Simulation summary

GGA-PBE gives CdZn4S5 (R3m) (-1.2% biaxial strain in the (10-10) plane) a hole effective mass (harmonic mean over directions) of 0.568 m₀, a strain energy per atom of 2.108 meV atom⁻¹ and a mean in-plane normal stress in the tension-positive convention of -1.309 GPa.

GGA-PBEsol gives AgAu7O4 (P2/m, #10) a hole effective mass (harmonic mean over directions) of 0.284 m₀.